DFT results

monoclinic ZrTaS₄ (C2/m); r2SCAN+rVV10; energy width ΔE of the hyperbolic window 0.75 eV; avg. Im ε_inter for λ from 800 to 2500 nm 1.3